Cs₂SnPbSe₆ (space group P1), (001) plane strained biaxially by -2% by r²SCAN → largest Se–ligand distance in the first coordination shell 2.798 Å
Rb2K2ZnBi2 (space group R-3m) by optB88-vdW → effective mass of electrons 0.17 m₀
Co₃Si₂ (space group R-3m) by r²SCAN (remark: doubtful: it includes the strain energy of another functional's geometry) → ΔHf -0.25 eV per atom
AuCuF6 (space group R-3) by r²SCAN (remark: doubtful) → c-axis lattice parameter 13.77 Å